the third transition state in the aqueous cleavage of the Si-Ge bond of SiF3-Ge(SiH3)3 (a cluster model of SiGe) by HF, 3 further explicit waters, etchant at 1 mol/L, associative path; at this point: Si-O forms and H transfer
functional: ωB97M-V/SMD//B3LYP-D4
central Si atomic charge (IAO): 2.11 e
intrinsic atomic orbital (IAO) charge of the departing germanium: -0.49 e
Wiberg bond index (WBI) for the incipient Si–O bond: 0.32

the third transition state in the aqueous cleavage of the Si-Si bond of Si(NH2)3-SiH3 (a cluster model of silicon-rich nitride) by F⁻, 3 further explicit waters, etchant at 1 mol/L, associative path; at this point: H transfer
functional: ωB97M-V/SMD//B3LYP-D4
central Si atomic charge (IAO): 1.85 e
intrinsic atomic orbital (IAO) charge of the departing silicon: 0.06 e

TS3 structure for aqueous F⁻ cleavage of the Si-Ge bond of the SiGe cluster model Si(GeH3)(SiH3)(OH)-GeH3, 3 further explicit waters, etchant at 1 mol/L, associative path; at this point: H transfer
functional: ωB97M-V/SMD//B3LYP-D4
central Si atomic charge (IAO): 1.13 e
intrinsic atomic orbital (IAO) charge of the departing germanium: -0.13 e

the third transition state in the aqueous cleavage of the Si-Si bond of Si(SiH3)(OH)2-SiH3 (a cluster model of silicon) by F⁻, no further explicit waters, etchant at 1 mol/L, associative path; at this point: H transfer
functional: ωB97M-V/SMD//B3LYP-D4
central Si atomic charge (IAO): 1.59 e
intrinsic atomic orbital (IAO) charge of the departing silicon: -0.08 e

the intermediate in the aqueous cleavage of the Si-Si bond of Si(SiH3)2(OH)-SiH3 (a cluster model of silicon) by water (helped by NH3), 3 further explicit waters, etchant at 1 mol/L, direct path with no adduct; at this point: with the bond broken and a new group on the center
functional: ωB97M-V/SMD//B3LYP-D4
central Si atomic charge (IAO): 1.02 e
intrinsic atomic orbital (IAO) charge of the departing silicon: -0.24 e